According to HISS, V_As near the Al$_{0.25}$Ga$_{0.75}$As/GaAs(001) interface, with the Al$_{0.25}$Ga$_{0.75}$As pseudomorphic (3.5 Å into the GaAs from interface 1, at a site bonded to 4 Ga) (remark: one site in one model; shallow levels aren't counted; the defect moves or rebonds away from this site) has an equilibrium charge state with E$_{F}$ = E$_{VBM}$ of GaAs of 3 e and a charge state with the lowest formation energy for E$_{F}$ at the CBM of GaAs of -3 e.

According to HSE06, arsenic on the gallium site near the Al$_{2}$O$_{3}$/arsenic-terminated GaAs(001) interface (5.2 Å into the GaAs from interface 2, the lower As-terminated (001) face of GaAs against Al2O3, at a site bonded to 4 As) (remark: one site in one model; shallow levels aren't counted) has an equilibrium charge state with E$_{F}$ = E$_{VBM}$ of GaAs of 2 e and a charge state with the lowest formation energy for E$_{F}$ at the CBM of GaAs of 0.00 e.